Compound  Space group  System  Functional  Remark  Result
Ba₂₄RhSn₇O₄₀  I-4, #82  -  r2SCAN  -  heat of formation -2.50 eV/atom
NiCoAs₂S₂  P2₁, #4  -  r2SCAN  -  B0 123 GPa
WO₂ClF  Cc, #9  -  r2SCAN+D4  -  net magnetic moment μ 0.00 μ_B/atom
Ti₂TaC₂  C2/c, #15  fluorine in an interstitial position  r2SCAN  -  interstitial fluorine binding energy 3.66 eV; relaxation volume of one F interstitial 3.4 Å3; F-induced change in net cell magnetic moment (one atom added) 0.00 μ_B
K₈NaAg₇Bi₈Cl₄₀  C2, #5  -  DD-r2SCANH with spin-orbit coupling  -  calculated VBM–CBM gap 4.13 eV
Th₃Pd₂Cu  P2₁/m, #11  -  r2SCAN  -  cell volume per atom 23.9 Å³ per atom
MnCoP₂  Pmc2₁, #26  -  r2SCAN  -  site magnetic moment (max.) 1.79 μ_B; net magnetization 0.00 T; absolute value of the spin polarization at EF 0.00 %; ferromagnetic stabilization energy relative to the lowest competing magnetic order -6 meV per magnetic atom
MgZn₃Se₄  I-42m, #121  -  an optimally tuned hybrid with spin-orbit coupling  -  calculated VBM–CBM gap 3.24 eV
Mg₃NiRh₂  Cmmm, #65  (0 1 0) surface plane  r2SCAN  -  E_vac − EF 4.22 eV
Cu16Cd7ZnSi8S32  Cm  (110) surface  r2SCAN  -  specific surface energy 0.33 J/m^2
SrLaBi  I4/mmm, #139  -  r2SCAN+rVV10  -  cell volume per atom 36.1 Å³ per atom
ZrMo₃B₂C₂  Amm2, #38  -  r2SCAN  -  cell volume per atom 11.0 Å³ per atom
Ca₃Mn₂Ir₂O₁₂  P1, #1  (1 -1 0) surface plane  r2SCAN  -  specific surface energy 1.11 J/m^2
SrPbO₂  P2₁/m, #11  -  r2SCAN+rVV10  -  heat of formation -2.13 eV/atom
Ti₅Se  C2/m, #12  no spin  r2SCAN  -  heat of formation -0.28 eV/atom
BaPd₂Se₄  P2₁/m, #11  -  r2SCAN  -  net magnetic moment μ 0.00 μ_B/atom
V₂InN  P6₃/mmc, #194  (10-13) surface plane  r2SCAN  -  E_vac − EF 4.24 eV
Zn2SiO4-III  Pnma  (011) surface  r2SCAN  -  specific surface energy 0.88 J/m^2
Hf2S3  C2/m  -  r2SCAN+rVV10  -  net magnetic moment μ 0.00 μ_B/atom
Ni₂Ga₃  P-3m1, #164  (01-11) surface plane, no spin  r2SCAN  -  E_vac − EF 4.50 eV
Na2Ni3O5  P-1  -  r2SCAN+U  -  shear elastic modulus 80 GPa; Young's modulus 199 GPa
FeCo₅  Cmmm, #65  -  r2SCAN+rVV10  -  site magnetic moment (max.) 2.94 μ_B; net magnetization 2.11 T; absolute value of the spin polarization at EF 56 %; ferromagnetic stabilization energy relative to the lowest competing magnetic order 157 meV per magnetic atom
MgZn  Pmma, #51  -  r2SCAN  -  ρ_calc 4.31 g/cm^3; E_compound − E_competing phases 46 meV/atom; cohesive energy of the solid 1.67 eV/atom; Fermi-level density of states 0.27 per eV per atom
Be₈Cd₈Sn₁₆AsP₃₁  P1, #1  (0 1 1) surface plane  r2SCAN  -  specific surface energy 0.80 J/m^2
InGaSeS  P-3m1  -  HSE06  -  cell volume per atom 28.3 Å³ per atom
Co2VSi  Fm-3m  (110) surface  r2SCAN  -  E_vac − EF 4.65 eV
Ag₂SnCl₆  R-3, #148  -  r2SCAN  -  high-frequency dielectric constant ε∞ (r2SCAN) 3.63
PtCd₂In  P4₂/mnm, #136  (1 1 1) surface plane  RPBE  relaxed again to a volume 9% larger than its try's  RPBE Ead(CO) -1.10 eV; RPBE Ead(COOH) -0.52 eV; RPBE adsorption energy difference (CO minus COOH) -0.58 eV
ZrRuSb  F-43m  -  PBEsol  -  net magnetic moment μ 0.00 μ_B/atom
Cu₃AsSe₂S₂  C2, #5  -  HSE06  -  calculated min. direct gap 0.37 eV; calculated band-gap energy (incl. SOC) 0.23 eV
Hf₃InN  Pm-3m, #221  -  r2SCAN+rVV10  -  ρ_calc 12.62 g/cm^3; E_compound − E_competing phases 165 meV/atom; cohesive energy of the solid 6.34 eV/atom; Fermi-level density of states 0.57 per eV per atom
V₃MnIr₄  Cmmm, #65  -  r2SCAN  -  ρ_calc 14.76 g/cm^3; E_compound − E_competing phases 29 meV/atom; cohesive energy of the solid 6.26 eV/atom; Fermi-level density of states 0.64 per eV per atom